Simulation summary

| compound | system | method | remark | result |
|---|---|---|---|---|
| amorphous InGaZnO_x (In/Ga/Zn molar ratio 2/2/1) | O atom (bonded to 2 In and 1 Ga; to 2 In, 1 Ga and 1 Zn without the defect; 3.74 Å from the defect) at interstitial H (charge +1; as a hydroxyl; nearest metals Ga at 2.3 Å, Ga at 2.4 Å, Ga at 2.6 Å, Zn at 2.7 Å and In at 2.7 Å) | r²SCAN | such values missed their lab check; a learned potential made the glass; the sign means little, as η is near 1 | quadrupole coupling C_Q of ¹⁷O -4.34 MHz; field-gradient asymmetry η 0.94 |
| gas-phase reaction CH3CH2NHCH3 → CH3NHCH2 + CH3 | - | rev-vdW-DF2//PBE0-D3(BJ) | - | reaction enthalpy at 298 K 328.9 kJ/mol |
| Mo(110), with half a layer of O in threefold hollows (2×1) | surface Mo atom (bonded to O and 10 Mo, and to O of the adsorbate; 1.1 Å below the adsorbate-free surface's top heavy atom) beside the adsorbed product of the step MeOH → OMe* + H* (MeOH dissociates at a bond to H), coverage 0.89 per nm² | r²SCAN+rVV10 | the product may have lower forms | bond length Mo-O 2.05 Å; shortest bond length Mo-Mo 2.61 Å; longest bond length Mo-Mo 3.15 Å; bond length Mo-O (to the adsorbate) 2.08 Å |
| the reaction cyclo[C(C(CH2)2)CHCHC(CH3)CHCH]* + O* → cyclo[C(C(CH2)2)CCHC(CH3)CHCH]* + OH* on Ru(10-15) | - | harmonic transition-state theory on r²SCAN+rVV10//rev-vdW-DF2 | the same calculation in rev-vdW-DF2 missed its lab check on barriers | log10 of the forward rate constant in s⁻¹ (200 °C, per site at unit coverages) -6.4; log10 of the forward rate constant in s⁻¹ (300 °C, per site at unit coverages) -3.1; log10 of the forward rate constant in s⁻¹ (400 °C, per site at unit coverages) -0.8; log10 of the backward rate constant in s⁻¹ (300 °C, per site at unit coverages) -1.8 |